DFT results

HSE06 ΔSCF on r²SCAN+rVV10 geometries run on bare GaN(10-10), C atom (bonded to 3 H and Ga; one of 3 alike) of intact adsorbed GaMe3, coverage 1.01 per nm² (remark: not checked against measurements; at best metastable, as a reacted form is lower) finished: core-level C 1s binding-energy shift (relative to C bonded to 3 H and Ga in gaseous GaMe3) = -1.62 eV
LAK on r²SCAN geometries run on amorphous Ga-Zn oxide (Ga:Zn = 5:1), O atom (bonded to 2 Ga and 2 Zn; to 2 Ga and 1 Zn without the defect; 2.62 Å from the defect) at an O vacancy holding two H (charge 0; as two H on metals; the missing O was bonded to 3 Ga; nearest metals Ga at 1.7 Å, Ga at 1.9 Å, Ga at 2.1 Å, Zn at 2.9 Å and Ga at 3.0 Å) (remark: such values missed their lab check; a learned potential made the glass) finished: quadrupole coupling C_Q of ¹⁷O = 2.13 MHz